At the PBEsol on rescaled r²SCAN geometries level, cleavage fracture on a (111) plane decorated with In_Si substitutional defects in cubic CoSi2 (space group Fm-3m) (fluorite-type structure, 2.05 In per nm² (1 per 4 primitive surface cells), charge-neutral cell, cleaved between atomic planes 1.53 Å apart, Si-terminated on both sides) (remark: not checked against measurements) shows a segregation energy per In atom from the bulk to the relaxed fracture surface (negative for an embrittler) of -1.56 eV, a relative change in relaxed work of separation with respect to the pure crystal of -14.9 % and a Griffith work of fracture after relaxation (both fracture surfaces together) of 2.91 J m-2.